Calculated properties

thermal ALD of PtSi on Si-terminated PtSi(011) (axes b < a < c) from Pt(CH2CHCH2)2, then Si3H8 (doses: 10 Pa for 2 s then 100 Pa for 10 s, with 5 s purges) was studied in a mean-field microkinetic model on optB88-vdW//rev-vdW-DF2 (worse than guessing on published processes) (remark: this model missed its lab check; growth from the precursor alone may be false; the model has no sink for the precursor's carbon, so any that stays limits growth; saturation is unsure, as dense layers rebuild the surface; no growth of PtSi, with solid C favoured; that may be false, as this functional puts deposition too far uphill; a gap in growth may be false, as a full layer can jam in the model), where its net GPC (Pt, 400 °C) equals 0.046 atoms/nm² and its net GPC (Si, 400 °C) equals 0.046 atoms/nm². Within a mean-field microkinetic model on r2SCAN+rVV10//rev-vdW-DF2 (worse than guessing on published processes), thermal ALD of Pt on Pt(111) using PtF6 and CH3CH(CH3)OH (doses: 10 Pa for 2 s then 100 Pa for 10 s, with 5 s purges) (remark: this model missed its lab check; no growth of Pt, with solid PtF4 favoured; that may be false, as this functional puts deposition too far uphill) is found to have a net GPC (Pt, 100 °C) of 0.00 atoms/nm².